Q: What does r²SCAN give for Au<sub>2</sub>PtLa<sub>3</sub>As<sub>3</sub> (space group P3m1, trigonal)?
A: The net magnetization is 0.00 μB/atom.

Q: What does r2SCAN+U give for clinopyroxene CoCaSi<sub>2</sub>O<sub>6</sub>?
A: The net magnetization is 0.00 μB/atom.